Calculated properties

Calculations on V_O plus 2 N replacing 2 neighboring O, near the a-Al2O3/a-InGaZn4O7 heterointerface (d_int = 0.2 Å (in a-Al2O3, from interface #1)) with HISS (remark: one site in one model; a metastable level in HSE06; a nearby site is lower; a lower state of another sort isn't counted; includes a wider rearrangement of the stack; the same calculation in HSE06 missed its lab check) yield a thermodynamic charge-state transition energy (+1/0) measured from the valence band top of amorphous InGaZn4O7 of 2.35 eV.